First-principles data

gaseous SnH(SiH3), name: hydrido(silyl)tin by ωB97M-V without VV10//ωB97X-D3(BJ) => dipole moment 0.93 D
rhodium silicide [Pnma], silicon-site vacancy (V_{Si}) by DFT (PBEsol) (remark: the same calculation in r2SCAN missed its lab check on diffusion in compounds) => effective formation energy (stoichiometric crystal at 300 °C) 2.22 eV